Ga1 Ge1 La1 O5 in C2/c
functional: HSE06 hybrid DFT
calculated E$_g$^dir: 5.11 eV